r2SCAN meta-GGA predicts that RaLa4Si3O13 (space group P6_3) has a calculated density of 5.79 g/cm³, an E_compound − E_competing phases of -12 meV per atom and a cohesive energy of 6.76 eV atom⁻¹.

r2SCAN+rVV10 predicts that CsGeH3 (space group R3m) has a calculated density of 3.64 g/cm³, an E_compound − E_competing phases of 9 meV per atom and a cohesive energy of 2.58 eV atom⁻¹.

r2SCAN meta-GGA predicts that In2ThF6 (space group P-62m) has a calculated density of 6.15 g/cm³, an E_compound − E_competing phases of 74 meV per atom and a cohesive energy of 5.01 eV atom⁻¹.

r2SCAN+rVV10 predicts that CsZnScS3 (space group Cmcm) has a calculated density of 3.82 g/cm³, an E_compound − E_competing phases of -17 meV per atom and a cohesive energy of 4.34 eV atom⁻¹.

r2SCAN meta-GGA predicts that Co2Sn3Se3 (space group R-3) has a calculated density of 7.11 g/cm³, an E_compound − E_competing phases of 1 meV per atom and a cohesive energy of 3.67 eV atom⁻¹.

r2SCAN meta-GGA predicts that ZnNi2O3 (space group P-3m1) has a calculated density of 6.90 g/cm³, an E_compound − E_competing phases of 45 meV per atom and a cohesive energy of 4.50 eV atom⁻¹.

r2SCAN+U predicts that AlCrO2(OH)2 (space group Pm) has a calculated density of 4.05 g/cm³ and an E_compound − E_competing phases of 19 meV per atom.

r2SCAN meta-GGA predicts that TaOsSb3 (space group P-4c2) has a calculated density of 11.51 g/cm³, an E_compound − E_competing phases of 377 meV per atom and a cohesive energy of 4.57 eV atom⁻¹.